DFT results

the reaction CH3C(CH3)NH* → CH3C(CH3)N* + H* on Mo(111)
functional: r2SCAN+rVV10//rev-vdW-DF2
remark: the same calculation in rev-vdW-DF2 missed its lab check
intrinsic activation energy of the surface step, from the adsorbed reactant: 1.07 eV
transition-state energy relative to the gas-phase reactant: -1.26 eV